First-principles data

1. Ga<sub>5</sub>O<sub>7</sub> in Pc, No. 7: r²SCAN volume 12.2 Å³/atom
2. MgNiPt<sub>2</sub> in I4/mmm, No. 139: r²SCAN volume 14.2 Å³/atom
3. Hf<sub>2</sub>N<sub>2</sub>Te in Immm, No. 71: a search for surface states (r2SCAN) calculated part of the gap that surface states fill 0.00 eV, calculated reach of filled surface states into the gap 0.00 eV, calculated reach of empty surface states into the gap 0.00 eV
4. B<sub>2</sub>NbO<sub>6</sub>Rb in Pna2<sub>1</sub>, No. 33: r²SCAN hole self-trapping energy 0.88 eV, depth of the self-trapped hole's level 2.69 eV